First-principles data

## SrCaB4C4 (I422)
Hartree-Fock results
remark: doubtful: it includes the strain energy of another functional's geometry
energy of mixing from CaB2C2 and SrB2C2 in the I4/mcm structure: 9.840 meV/atom